{"formula": "SnCdSbAs", "sg": "#9", "xc": "DFT-HSE06", "theoretical Eg^dir [eV]": 0.17}
{"formula": "Zn3Mo3N", "sg": "#227", "case": "interstitial B (B_i)", "xc": "DFT-r2SCAN", "binding energy of a single interstitial B atom [eV]": -0.74, "relaxation volume of one B interstitial [Å3]": 7.4, "ΔM_tot of the cell on adding one B atom [Bohr magnetons]": 0.00}
{"formula": "Al5IrSc", "sg": "#123", "xc": "DFT-r2SCAN", "crystal density [g/cc]": 5.19, "energy above the convex hull of competing phases [meV atom⁻¹]": 7, "E_coh per atom [eV/atom]": 4.85, "N(EF) [per eV per atom]": 0.27}
{"formula": "Au3In20VSe32", "sg": "Cm", "xc": "DFT-HSE06", "theoretical band gap [eV]": 0.00}
{"formula": "Ti5Mg4AgO16", "sg": "#1", "xc": "DFT-HSE06", "theoretical band gap [eV]": 1.56}
{"formula": "SnInCuSe4", "sg": "#82", "case": "interstitial Be (Be_i)", "xc": "the study of a defect (r2SCAN, against HSE06's band edges)", "defect formation enthalpy at mid-gap EF under the growth conditions most favourable to the defect [eV]": 0.97, "energy to form the interstitial from its elemental reservoir at a mid-gap Fermi level [eV]": -0.53}
{"formula": "AlS", "sg": "R3m", "xc": "DD-r2SCANH", "theoretical band gap [eV]": 2.80}
{"formula": "CdAg2SiTeSe3", "sg": "#8", "case": "Ti at the Si position (TiSi)", "xc": "the study of a defect (r2SCAN+rVV10, against HSE06's band edges)", "defect formation enthalpy at mid-gap EF under the growth conditions most favourable to the defect [eV]": 0.71}